Within DFT-PBEsol, orthorhombic NbPt2Rh2TaZn2 [C222, no. 21] is found to have a density of states within about 0.2 eV of the Fermi level of 0.374 states/eV per atom, a shear modulus (Hill average) of 82.09 GPa, a Young's modulus (Hill average) of 221.2 GPa, a Poisson's ratio (Hill average) of 0.347, a longitudinal speed of sound in a polycrystal of 4.968 km/s and a transverse speed of sound in a polycrystal of 2.405 km/s.

trigonal CaP4Zn5 [P-3m1, no. 164] was studied in DFT (LDA), where its density of states within about 0.2 eV of the Fermi level equals 0.120 states/eV per atom.

hexagonal Al6Ga2Ni [P-62m, no. 189] was studied in DFT (LDA), where its density of states within about 0.2 eV of the Fermi level equals 0.225 states/eV per atom.

tetragonal FeIr2Ni [I-4m2, no. 119] was studied in DFT (r2SCAN), where its density of states within about 0.2 eV of the Fermi level equals 0.837 states/eV per atom, its mean Fermi velocity equals 2.747 10⁵ m/s, its spin polarisation near the Fermi level equals 5.10 % and its largest spin moment on one atom equals 3.160 μB.

hexagonal titanium diboride was studied in MS1, where its density of states within about 0.2 eV of the Fermi level equals 0.137 states/eV per atom.

Within WC, Hf4N [Pm-3m] is found to have a density of states within about 0.2 eV of the Fermi level of 0.855 states/eV per atom.

orthorhombic Zn5Zr [Cmmm, no. 65] was studied in r2SCAN-L, where its density of states within about 0.2 eV of the Fermi level equals 0.379 states/eV per atom.

cubic Al2BaLaO6 [Fm-3m, no. 225] was studied in LDA (VWN), where its density of states within about 0.2 eV of the Fermi level equals 0.784 states/eV per atom.

trigonal MoS6TaTi [P3m1, no. 156] was studied in mBEEF, where its density of states within about 0.2 eV of the Fermi level equals 0.410 states/eV per atom.

trigonal Ga4NP2Sb [P3m1, no. 156] (+1% axial strain in the [1-100] direction) was studied in DFT (r2SCAN), where its density of states within about 0.2 eV of the Fermi level equals 0.090 states/eV per atom, its energy relative to the unstrained cell equals 0.349 meV/atom and its uniaxial stress, positive in tension equals 0.670 GPa.

trigonal HfMoS3Te [P3m1, no. 156] was studied in DFT (LDA), where its density of states within about 0.2 eV of the Fermi level equals 0.328 states/eV per atom.

Within WC, tetragonal CuTi3 [P4/mmm, no. 123] is found to have a density of states within about 0.2 eV of the Fermi level of 0.935 states/eV per atom and a mean Fermi velocity of 2.131 10⁵ m/s.

Within DFT (r2SCAN), orthorhombic ordered Ta1.5Nb1.5Pt [Pmm2, no. 25] is found to have a density of states within about 0.2 eV of the Fermi level of 1.136 states/eV per atom.

Within HSE12s, 1T-titanium(IV) selenide (-2.4% axial strain in the [1-100] direction) is found to have a density of states within about 0.2 eV of the Fermi level of 0.116 states/eV per atom.

Within r2SCAN+rVV10, hexagonal molybdenum monophosphide is found to have a density of states within about 0.2 eV of the Fermi level of 0.370 states/eV per atom, a mean Fermi velocity of 6.448 10⁵ m/s, a Drude plasma energy (mean over directions) of 5.522 eV, a Drude plasma energy (in the basal plane) of 5.191 eV, a Drude plasma energy (along c) of 6.130 eV and a resistivity times mean free path, ρλ (mean over directions) of 11.48 10⁻¹⁶ Ω m².

orthorhombic Mo2NbSi6 [C222, no. 21] was studied in hybrid DFT (HSE06), where its density of states within about 0.2 eV of the Fermi level equals 0.220 states/eV per atom.

Within HSE12s, RuRhGa2 [P4/mmm] (on the lattice of RuRhAl2) is found to have a density of states within about 0.2 eV of the Fermi level of 0.192 states/eV per atom and a mean Fermi velocity of 11.00 10⁵ m/s.

cubic Ni4PdW [F-43m, no. 216] was studied in DFT (r2SCAN), where its density of states within about 0.2 eV of the Fermi level equals 0.783 states/eV per atom, its Drude plasma energy (mean over directions) equals 2.393 eV and its resistivity times mean free path, ρλ (mean over directions) equals 19.39 10⁻¹⁶ Ω m².

HfGe [P63/mmc] (started as NiAs type) was studied in DFT-PBEsol, where its density of states within about 0.2 eV of the Fermi level equals 0.375 states/eV per atom, its mean Fermi velocity equals 4.415 10⁵ m/s, its Drude plasma energy (mean over directions) equals 3.500 eV, its Drude plasma energy (in the basal plane) equals 3.422 eV, its Drude plasma energy (along c) equals 3.651 eV and its resistivity times mean free path, ρλ (mean over directions) equals 22.58 10⁻¹⁶ Ω m².

Within PBEsol+U, hexagonal AuPrSi [P6_3mc, no. 186] (remark: doubtful: the run may have ended in a false, metastable or unconverged electronic or spin state) is found to have a density of states within about 0.2 eV of the Fermi level of 1.405 states/eV per atom, a spin polarisation near the Fermi level of 81.91 % and a largest spin moment on one atom of 2.319 μB.

hexagonal PPdSr [P-6m2, no. 187] was studied in DFT-PBEsol, where its density of states within about 0.2 eV of the Fermi level equals 0.464 states/eV per atom, its mean Fermi velocity equals 5.828 10⁵ m/s, its shear modulus (Hill average) equals 35.33 GPa, its Young's modulus (Hill average) equals 92.80 GPa, its elastic constant C11 equals 160.2 GPa and its elastic constant C12 equals 93.71 GPa.

Within hybrid DFT (HSE06), TiW3 [Cmcm] is found to have a density of states within about 0.2 eV of the Fermi level of 0.771 states/eV per atom.

tetragonal Pt4Ti3 [I4/mmm, no. 139] was studied in AM05, where its density of states within about 0.2 eV of the Fermi level equals 0.762 states/eV per atom.

Within LDA (VWN), PdCu6Zn [P4/mmm] is found to have a density of states within about 0.2 eV of the Fermi level of 0.301 states/eV per atom.

hcp elemental ruthenium (-2% axial strain in the [1-100] direction) was studied in hybrid DFT (HSE06), where its density of states within about 0.2 eV of the Fermi level equals 0.618 states/eV per atom, its mean Fermi velocity equals 8.317 10⁵ m/s and its uniaxial stress, positive in tension equals -12.77 GPa.

Within hybrid DFT (HSE06), cubic AgBa4 [Pm-3m, no. 221] is found to have a density of states within about 0.2 eV of the Fermi level of 0.782 states/eV per atom, a shear modulus (Hill average) of 6.97 GPa, a Young's modulus (Hill average) of 17.45 GPa, an elastic constant C11 of 22.33 GPa, an elastic constant C12 of 6.47 GPa and an elastic constant C44 of 6.39 GPa.

tetragonal SbTiZn2 [I-4m2, no. 119] was studied in DFT (r2SCAN), where its density of states within about 0.2 eV of the Fermi level equals 0.475 states/eV per atom, its mean Fermi velocity equals 4.063 10⁵ m/s, its Drude plasma energy (mean over directions) equals 3.830 eV, its Drude plasma energy (in the basal plane) equals 4.090 eV, its Drude plasma energy (along c) equals 3.246 eV and its resistivity times mean free path, ρλ (mean over directions) equals 16.29 10⁻¹⁶ Ω m².

monoclinic InNi4Sb [C2/m, no. 12] (using the Ni4AgSb cell parameters) was studied in r2SCAN+rVV10, where its density of states within about 0.2 eV of the Fermi level equals 0.612 states/eV per atom.

tetragonal CSi2Ti6 [P4/mmm, no. 123] was studied in optPBE-vdW, where its density of states within about 0.2 eV of the Fermi level equals 1.141 states/eV per atom.

orthorhombic C2Hf3N2Ti [Pmm2, no. 25] was studied in r2SCAN+rVV10, where its density of states within about 0.2 eV of the Fermi level equals 0.210 states/eV per atom.

tetragonal GeHf2 [I4/mcm, no. 140] (+1% axial strain in the [110] direction) was studied in r2SCAN+SOC, where its density of states within about 0.2 eV of the Fermi level equals 0.320 states/eV per atom, its energy relative to the unstrained cell equals 1.325 meV/atom and its uniaxial stress, positive in tension equals 2.195 GPa.

Within TPSS, orthorhombic Mo2P4TaW [Amm2, no. 38] is found to have a density of states within about 0.2 eV of the Fermi level of 0.379 states/eV per atom.